When SnS (Pnma) is measured, the electron affinity is 3.65 eV (single crystal, 300 K, XPS and IPES). When the (0 1 0) surface of tin sulfide SnS (No. 62) (t_film = 8.0 Å) is calculated with r2SCAN meta-GGA, the E_vac − E_CBM is 3.97 eV.
When a 2D sheet of Pt1 S1 Se2 Te1 Ti1 is calculated with WC (remark: doubtful), the workfunction is 4.68 eV.
We ran LAK on a neutral La-on-Y antisite defect (site 1 of 3) in lanthanum yttrium lutetium oxide La2Y3LuO9 (No. 8) (30 atoms per supercell, pure elements as reference) (remark: doubtful: it includes the strain energy of another functional's geometry) and found that its ΔEf is 0.42 eV.
We ran PBE+D3(BJ) on a 2D sheet of In2 S1 Se1 (No. 160) (N = 2 layers) (remark: doubtful) and found that its harmonic mean of the directional hole effective masses is 3.116 m0.